DFT results

nitrogen replacing silicon at the interface between NiSi(212) and Si(001), 2D concentration of 1.69×10¹⁴ atoms per cm² | HSE (remark: another sort of site lies lower; the contact is strongly strained; the reference site may not be converged; an idealized interface; the same calculation in r2SCAN failed its lab check) | energy to transfer the dopant from the NiSi interior to the interface -3.10 eV
K(110) on PtSi(111) (MnP structure) | r²SCAN+rVV10 | interfacial cleavage energy 1.33 J/m² | Wad (capped at 2γ_metal) 0.26 J/m² | contact angle 0 degrees | interlayer distance at the interface 2.14 angstrom
film of HfSiO4 (110) on CrN (100) | r²SCAN+rVV10 | work of separation (WoS) 1.10 J/m² | minimum distance across the interface d_min 1.90 angstrom | interfacial dipole shift 1.06 eV
film of Ag3Sn (021) on SnS2 (0001) | r²SCAN+rVV10 (remark: this method failed a lab check: work of separation) | work of separation (WoS) 0.57 J/m²